DFT results

r2SCAN+D3(BJ) run on Ga2SeS [P2/m], sheet, 1 layer finished: mean NN distance = 2.364 Å, vertical distance between the top and bottom atoms = 4.823 Å, lattice parameter a = 3.678 Å, cell length b = 6.357 Å